Calculated properties

first transition state in the aqueous cleavage of the Ge-O bond of Ge(GeH3)3-OH (a cluster model of germanium) by acid hydrolysis with H3O⁺, 3 further explicit waters, etchant at 1 mol/L, associative path; at this point: Ge-O forms and H transfer by B3LYP-D4/C-PCM → Ge-O bond distance (bond to the leaving group) 1.952 Å, imaginary-mode frequency νi (magnitude) 310 cm⁻¹, bond-forming Ge–O distance 2.796 Å, bond angle between the attacking and departing groups 179 degrees
a free-standing (101) film of 8 cation layers cut from polar orthorhombic (Pca21) ZrO2, polar axis c, with 4 H2O taken up on each face and 1 × (H⁺ taken off on the positive face and H⁺ added on the negative face) per 37 Å² cell by PBEsol on r2SCAN+rVV10 geometries (remark: not checked against measurements; the bare film is only metastable) → reaction energy per cell of the bare film taking up H2O (negative when exothermic) -11.005 eV
B1 MgO, vacant Mg site next to a N-for-O substitution, charge 0, spin 1/2, about Cs symmetry, nucleus: Mg with 5 O at 2.00 to 2.15 Å, 2.55 Å from the atom with the most spin by hybrid DFT (HSE06) (remark: this charge is never the stable one; the isotropic part lacks core polarization) → ²⁵Mg isotropic hyperfine coupling constant 0.22 MHz, anisotropic ²⁵Mg hyperfine coupling constant b (A∥ = a + 2b) -0.36 MHz
bare (111)-oriented rhodium surface, surface Rh atom (bonded to 9 Rh, and to Cl of the adsorbate; 0.1 Å above the adsorbate-free surface's top heavy atom; one of 4 alike) beside intact adsorbed MoCl5, at a coverage of 1.01/nm² by PBEsol ΔSCF on r2SCAN+rVV10 geometries (remark: its lab check passed, but had no case like this; includes a rearrangement of the slab) → EB(Rh 3d5/2) (EF = 0, calibrated to one experimental line) 306.88 eV, rhodium 3d5/2 core-electron binding energy shift (ΔCEBE) from the same level in the substrate -0.34 eV
a-Ga-Zn-O (cation ratio Ga:Zn = 5:1), O atom (neighbours Ga at 1.81 Å (which has 4 O), Ga at 1.83 Å (5 O), Zn at 2.12 Å (5 O); 2.91 Å from the defect) at an O vacancy holding one H (charge +1; as H on metal; the missing O was bonded to 3 Ga; nearest metals Ga at 1.7 Å, Ga at 2.7 Å, Ga at 2.8 Å, Ga at 3.1 Å and Ga at 3.4 Å) by LAK on r2SCAN geometries (remark: such values missed their lab check; a learned potential made the glass) → nuclear quadrupole coupling constant C_Q of ¹⁷O -4.86 MHz, quadrupolar asymmetry parameter ηQ 0.82
polar orthorhombic HfO2 (Pca2_1), H in an interstitial position next to a vacant O site, charge -3, at a 3-fold site of O, C1 symmetry, local vibrational mode: the 3rd highest of 3 by DFT (r2SCAN) (remark: the structure may be metastable in r2SCAN) → harmonic vibrational wavenumber 856 cm⁻¹
α-Al2O3 (R-3c), W-for-Al substitution, overall spin moment 1 μB when the defect charge is +2, 2 μB when it is +1 by DD-r2SCAN (remark: a lower state was found) → (2+/+) thermodynamic transition level above the valence band edge 3.97 eV, (2+/+) thermodynamic transition level below the conduction band edge 6.18 eV
bixbyite In2O3, Pt-for-In substitution, In site with S6 point symmetry, q = +2, N_unpaired = 1, no scattering by free carriers, 1×10²⁰ defects per cm³ by r2SCAN + T-matrix and Boltzmann transport (remark: this method missed its lab check on dopants that give free carriers; the defect's scattering is probably a little low; leaves out scattering by the defect's spin or reorientation; sensitive to a small gap between the defect's levels) → lattice thermal conductivity at 300 K with defect scattering from force-constant changes only 12.4 W/(m·K)
diamond-cubic Ge (Fd-3m), Cd on a lattice site, at the measured lattice, charge 0, spin 1, about C3v symmetry, nucleus: Cd with 4 Ge at 2.51 to 2.57 Å, part of the defect, 2.57 Å from the atom with the most spin by r2SCAN on HSE06 geometries (remark: probably depends on the cell's size; sensitive to the k-mesh) → integrated spin magnetization in the atom's Voronoi volume 0.141 electrons
gaseous CFCl2, name: dichlorofluoromethyl radical by G0W0@ωB97X-D3(BJ)//ωB97X-D3(BJ) (remark: not checked against measurements) → EB of occupied level 1 (numbered from the HOMO, degenerate levels grouped) 9.5 eV, EB of occupied level 2 (numbered from the HOMO, degenerate levels grouped) 12.3 eV, EB of occupied level 3 (numbered from the HOMO, degenerate levels grouped) 12.6 eV, EB of occupied level 4 (numbered from the HOMO, degenerate levels grouped) 12.9 eV, EB of occupied level 5 (numbered from the HOMO, degenerate levels grouped) 13.4 eV, EB of occupied level 6 (numbered from the HOMO, degenerate levels grouped) 13.7 eV
boron in the core of the Σ = 19 (116)[1-10] symmetric tilt CSL boundary in bcc tungsten, interstitial solute, N/A = 3.23 nm⁻² by DFT (r2SCAN) → shortest B–W interatomic distance 2.30 Å, Q_Bader of solute B -1.19 e, normal expansion relative to the clean grain boundary 0.06 Å
reaction Ir(EtCp)(cod)* → Ir(cyclo[CCH2CH2CHCHCH2CH2CH])(EtCp)* + H* on Ir(211) precovered with 7.7 NH per nm², 1.82 nm² cell, cod: 1,5-cyclooctadiene by rev-vdW-DF2 → breaking C-H bond distance at the TS 1.50 Å, imaginary frequency of the transition state (magnitude, rigid slab) 907 cm⁻¹, total net Bader charge of the adsorbed species in the TS geometry -0.02 e, ZPE correction to the forward barrier -0.20 eV
ScAl (Pm-3m), Cr diffusion via vacancies, substitutional on the Al site, paired with V_Al by RPBE on r2SCAN geometries (remark: the same calculation in r2SCAN missed its lab check; the whole cell distorts, so it may depend on the cell's size; an upper bound) → diffusion activation energy at constant vacancy concentration 2.51 eV
4H-SiC, F in an interstitial position next to a Ge-for-Si substitution, 4H polytype, charge -1, on the Si site with 4 C at 1.88 to 1.89 Å, atom: Ge with 4 C at 1.96 to 1.98 Å, part of the defect by HSE06 ΔSCF on r2SCAN geometries (remark: such values missed their lab check) → ΔEB(Ge 2p) relative to Ge_Si (q = 0) -0.44 eV
gaseous CoCp(CO)(py)⁺, doublet, cation of: carbonyl(cyclopentadienyl)(pyridine)cobalt by ωB97M-V//ωB97X-D3(BJ) → ΔE_elec (quartet − doublet) 0.48 eV
amorphous In-Ga-Zn-O (In:Ga:Zn = 4:1:1), In atom (with a share of the trapped electrons; neighbours O at 2.10, 2.13, 2.30 and 2.34 Å; nearest metal In at 3.08 Å; 1.76 Å from the defect) at an O vacancy (charge 0; the missing O was bonded to 4 In; nearest metals In at 1.8 Å, In at 2.0 Å, In at 2.4 Å, In at 2.7 Å and In at 3.6 Å) by HSE06 on r2SCAN geometries (remark: such values missed their lab check, which had only other elements; a learned potential made the glass; it may ionize in a larger cell; the sign means little, as η is near 1) → ¹¹⁵In NQCC (C_Q) 165 MHz, quadrupolar asymmetry parameter ηQ 0.66